Calculated properties

## α-cristobalite SiO2(101) surface with 4.9 single silanol groups per nm², C atom (in C7H9O3Ru; bonded to 2 H and 2 C) of the adsorbed product of the step O-Ru(EtCp)* + O3 → O-Ru(EtCpO3)* (earlier: Ru(EtCp)(dmpd) binds at O-H and loses dmpd as Hdmpd; dmpd = 2,4-dimethylpentadienyl), areal coverage of 0.61 per square nanometer
PBEsol ΔSCF on r2SCAN+rVV10 geometries results
remark: its lab check passed, but had no case like this; the product may have lower forms
C 1s binding energy (referenced to the vacuum level of the adsorbate-free surface, calibrated to one measured line): 290.35 eV

## W(110)-(2×1)-O (θ = 1/2, 3-fold hollow sites), C atom (in C5MoO5; bonded to O and Mo; one of 5 alike) of reacted Mo(CO)6 (split into C5MoO5 (on O) and CO (on W)), areal coverage of 0.88 per square nanometer
RPBE ΔSCF on r2SCAN+rVV10 geometries results
remark: its lab check passed, but had no case like this; other products may be lower
C 1s BE (vs. E_F, one-point calibration to experiment): 285.90 eV

## fluorinated monoclinic HfO2(001), with 7.6 bridging F per nm², C atom (bonded to O and 2 C, and to O of the surface) of intact adsorbed hexafluoroacetylacetone (enol), coverage 0.95 per nm²
PBEsol ΔSCF on r2SCAN+rVV10 geometries results
remark: its lab check passed, but had no case like this; one of several forms of this termination; the surface is metastable, as it has a lower form; at best metastable, as a reacted form is lower
C 1s binding energy (referenced to the vacuum level of the adsorbate-free surface, calibrated to one measured line): 294.60 eV

## amorphous Ta2O5 with 4.7 OH per nm², C atom (in C2H6AlO; bonded to 3 H and C) of the adsorbed product of the step O-AlEt2* + H2O → O-AlEt(OH)* + C2H6 (earlier: AlEt3 monomer binds at O-H and loses Et as C2H6), coverage 0.79 per nm²
r2SCAN ΔSCF on r2SCAN+rVV10 geometries results
remark: its lab check passed, but had no case like this; one small patch, and a learned potential made the glass; the surface is metastable, as it has a lower form; the product may have lower forms
C 1s binding energy (referenced to the vacuum level of the adsorbate-free surface, calibrated to one measured line): 289.10 eV

## amorphous InGaZnO4 with 6.9 OH groups/nm², C atom (in C6H16N2Zr; bonded to 3 H and C; one of 2 alike) of the adsorbed product of the step O-H* + O-Zr(NEtMe)3* → (O)2Zr(NEtMe)2* + HNEtMe (earlier: Zr(NEtMe)4 binds at O-H and loses NEtMe as HNEtMe), areal coverage of 0.86 per square nanometer
PBEsol ΔSCF on r2SCAN+rVV10 geometries results
remark: its lab check passed, but had no case like this; one small patch, and a learned potential made the glass; the surface is metastable, as it has a lower form; the product may have lower forms
C 1s binding energy (referenced to the vacuum level of the adsorbate-free surface, calibrated to one measured line): 289.12 eV

## uncovered (111) face of aluminum, C atom (in C4F4; bonded to F and 2 C; C-F 1.34 Å, C-C 1.35 to 1.48 Å) of reacted hexafluorobutadiene (split into 2 × F (on Al) and C4F4 (on Al)), areal coverage of 0.91 per square nanometer
r2SCAN ΔSCF on r2SCAN+rVV10 geometries results
remark: its lab check passed, but had no case like this; other products may be lower
C 1s BE (vs. E_F, one-point calibration to experiment): 285.30 eV

## clean (10-10) surface of β-Si3N4, C atom (in C2H5Zn; bonded to 3 H and C) of reacted ZnEt2 (split into C2H5Zn (on N) and C2H5 (on Si)), areal coverage of 0.76 per square nanometer
PBEsol ΔSCF on r2SCAN+rVV10 geometries results
remark: its lab check passed, but had no case like this; other products may be lower
C 1s binding energy (referenced to the vacuum level of the adsorbate-free surface, calibrated to one measured line): 289.91 eV

## H/Ru(0001) (1 ML, fcc hollow), C atom (in a molecule with no bond to the surface; bonded to 2 H, C and Ga; one of 3 alike) of intact adsorbed GaEt3, areal coverage of 0.99 per square nanometer
RPBE ΔSCF on r2SCAN+rVV10 geometries results
remark: its lab check passed, but had no case like this
C 1s BE (vs. E_F, one-point calibration to experiment): 283.15 eV

## uncovered (110) face of molybdenum, C atom (bonded to 2 H, C and P) of intact adsorbed BuPO3H2, areal coverage of 0.65 per square nanometer
r2SCAN ΔSCF on r2SCAN+rVV10 geometries results
remark: its lab check passed, but had no case like this; a charge-transfer final state, so the main line may lie higher
C 1s BE (vs. E_F, one-point calibration to experiment): 286.10 eV

## bare Ge(100) in the p(2×2) buckled-dimer reconstruction, C atom (bonded to 3 H and Al; one of 2 alike) of intact adsorbed AlMe3, areal coverage of 0.78 per square nanometer
r2SCAN ΔSCF on r2SCAN+rVV10 geometries results
remark: its lab check passed, but had no case like this; at best metastable, as a reacted form is lower
C 1s binding energy (referenced to the vacuum level of the adsorbate-free surface, calibrated to one measured line): 288.28 eV

## hydroxylated wurtzite ZnO(0001) surface with 5.6 OH per nm² in bridge sites, C atom (in C2H5; bonded to 2 H and C, and to Zn of the surface) of reacted ZnEt2 (split into C2H5Zn (on O) and C2H5 (on Zn)), areal coverage of 0.92 per square nanometer
PBEsol ΔSCF on r2SCAN+rVV10 geometries results
remark: its lab check passed, but had no case like this; the slab has an unscreened polarization field; the slab's own field lowers the top's lines by roughly 0.2 eV against the substrate's; other products may be lower
C 1s binding energy (referenced to the vacuum level of the adsorbate-free surface, calibrated to one measured line): 286.62 eV

## hydroxylated (001) surface of monoclinic ZrO2 with 7.5 bridging OH groups per nm², C atom (in C6H18N3Zr; bonded to 3 H and N; one of 6 alike) of the adsorbed product of the step O-H* + Zr(NMe2)4 → O-Zr(NMe2)3* + HNMe2, areal coverage of 0.93 per square nanometer
PBEsol ΔSCF on r2SCAN+rVV10 geometries results
remark: its lab check passed, but had no case like this; the product may have lower forms
C 1s binding energy (referenced to the vacuum level of the adsorbate-free surface, calibrated to one measured line): 290.38 eV

## uncovered (100) face of copper, C atom (bonded to H, O and 2 C) of intact adsorbed iPrOH, areal coverage of 0.99 per square nanometer
RPBE ΔSCF on r2SCAN+rVV10 geometries results
C 1s BE (vs. E_F, one-point calibration to experiment): 286.80 eV

## (NH2 + H)/AlN(10-10) (one Al-NH2 bond per top Al, one N-H bond per top N), C atom (bonded to 3 H and Ga; C-Ga 1.98 Å) of intact adsorbed GaMe3, areal coverage of 1.08 per square nanometer
PBEsol ΔSCF on r2SCAN+rVV10 geometries results
remark: its lab check passed, but had no case like this
C 1s binding energy (referenced to the vacuum level of the adsorbate-free surface, calibrated to one measured line): 287.44 eV

## (100) surface of Si0.5Ge0.5 with each dimer capped by OH at silicon and H at germanium, the groups alternating sides along the row, C atom (in C2H5; bonded to 2 H and C, and to Si of the surface) of reacted AlEt3 (split into C4H11AlO (with OH from the slab, with no bond to the surface) and C2H5 (on Si)), areal coverage of 0.82 per square nanometer
HSE06 ΔSCF on r2SCAN+rVV10 geometries results
remark: its lab check passed, but had no case like this; one random arrangement of the alloy; other products may be lower
C 1s binding energy (referenced to the vacuum level of the adsorbate-free surface, calibrated to one measured line): 288.83 eV

## hexagonal La2O3 with a bare (0001) surface, C atom (bonded to 3 H and N; one of 2 alike) of intact adsorbed SiMe3(NMe2), areal coverage of 0.83 per square nanometer
HSE06 ΔSCF on r2SCAN+rVV10 geometries results
remark: its lab check passed, but had no case like this; a little less sure, as it converged slowly
C 1s binding energy (referenced to the vacuum level of the adsorbate-free surface, calibrated to one measured line): 290.52 eV